DFT results

r²SCAN+rVV10 run on Bi1 K2 Se4 Y1 (No. 10) finished: magnetic moment per atom = 0.00 μB per atom
DFT-PBE run on Cl6 Cr1 Cu2 K1 (No. 148) finished: magnetic moment per atom = 0.00 μB per atom
DFT (r2SCAN) run on zirconium pyrovanadate (No. 148) finished: magnetic moment per atom = 0.00 μB per atom
DFT (r2SCAN) run on Sr4Zn2Sn3N8 (P-3m1) finished: magnetic moment per atom = 0.00 μB per atom